Simulation summary

AlB2 (P6/mmm), point defect P_{B}, 1 in 48 by PBEsol → density of states within about 0.4 eV of the Fermi level 0.134 states/eV per atom
BaIrZnIn (R3m), point defect Ba_{i}⁰, 32-atom cell by r²SCAN → density of states within about 0.4 eV of the Fermi level 0.564 states/eV per atom
Ti2FeCoSb2 (P-4m2), point defect Fe_{Sb}⁰, 24-atom cell by r²SCAN (remark: doubtful) → density of states within about 0.4 eV of the Fermi level 0.408 states/eV per atom, spin polarisation near the Fermi level -27.33 %, net spin moment of the cell 6.417 μB, largest spin moment on one atom 3.080 μB
HfFe6Ga6 (Immm), point defect V_{Ga}⁰ (site 3 of 3), 26-atom cell by HSE06 → density of states within about 0.4 eV of the Fermi level 0.379 states/eV per atom, spin polarisation near the Fermi level -17.38 %, net spin moment of the cell 31.6 μB, largest spin moment on one atom 3.036 μB
HfNbNiSi2 (C2/m) by OFR2 → density of states within about 0.4 eV of the Fermi level 0.503 states/eV per atom
Mn2FeRuNi2Ga2 (P-4m2) by HISS → density of states within about 0.4 eV of the Fermi level 0.191 states/eV per atom, spin polarisation near the Fermi level 37.41 %, largest spin moment on one atom 4.181 μB
AlB3N3As (Pm), point defect V_{N}⁰ (site 1 of 3), 32-atom cell by r²SCAN → density of states within about 0.4 eV of the Fermi level 0.115 states/eV per atom
ScTeS2 (P2_1/m) by rev-vdW-DF2 (remark: doubtful) → density of states within about 0.4 eV of the Fermi level 0.206 states/eV per atom
BaSn2Ge2 (I4/mmm) by BEEF-vdW → density of states within about 0.4 eV of the Fermi level 0.382 states/eV per atom
Ba2Au4Ga3Sb (P-4m2), point defect Ge_{Sb}, 1 in 4 by r²SCAN → density of states within about 0.4 eV of the Fermi level 0.456 states/eV per atom
Mg5Sc3 (I4/mmm) by OFR2 → density of states within about 0.4 eV of the Fermi level 0.842 states/eV per atom
ZrTiIr2Co2Zn2 (P-4m2), point defect Na_{Zr}, 1 in 4 by r2SCAN+SOC → density of states within about 0.4 eV of the Fermi level 0.421 states/eV per atom
Ge8SiC (Imm2), point defect As_{Si}, 1 in 5 by PBEsol → density of states within about 0.4 eV of the Fermi level 0.130 states/eV per atom
Zr4SnSe5Te5 (P3m1) by rVV10 → density of states within about 0.4 eV of the Fermi level 0.335 states/eV per atom
L12 TiAl3, point defect Fe_{Al}, 1 in 24 by r2SCAN+rVV10 → density of states within about 0.4 eV of the Fermi level 0.468 states/eV per atom, spin polarisation near the Fermi level -4.73 %, largest spin moment on one atom 2.456 μB
Y2Zn4GaAl3 (P-4m2) by BLYP → density of states within about 0.4 eV of the Fermi level 0.250 states/eV per atom
WPO5 (C2/c) by r2SCAN-L → density of states within about 0.4 eV of the Fermi level 0.417 states/eV per atom
Sr3Ca2Sb3 (P6_3/mcm), point defect Sr_{Ca}⁰, 32-atom cell by r²SCAN → density of states within about 0.4 eV of the Fermi level 0.282 states/eV per atom
Ba3Sr2Sb3 (P6_3/mcm), point defect V_{Sb}⁰, 32-atom cell by r²SCAN → density of states within about 0.4 eV of the Fermi level 0.479 states/eV per atom
Ti3AgAl4 (P2/m), point defect V_{Ag}⁰, 32-atom cell by AM05 → density of states within about 0.4 eV of the Fermi level 0.774 states/eV per atom
Rh7Co2 (P-31m) by r²SCAN (remark: not the ground state) → density of states within about 0.4 eV of the Fermi level 1.235 states/eV per atom, spin polarisation near the Fermi level -9.54 %, largest spin moment on one atom 2.255 μB
Nb4Ir5 (I4/mmm) by TM → density of states within about 0.4 eV of the Fermi level 0.721 states/eV per atom
La5In2As (I4/mcm), point defect As_{In}⁰, 32-atom cell by r2SCAN+SOC → density of states within about 0.4 eV of the Fermi level 0.922 states/eV per atom
Zr4C2TeSe (P-6m2), point defect Hf_{Zr} (site 1 of 2), 1 in 16 by r²SCAN → density of states within about 0.4 eV of the Fermi level 0.237 states/eV per atom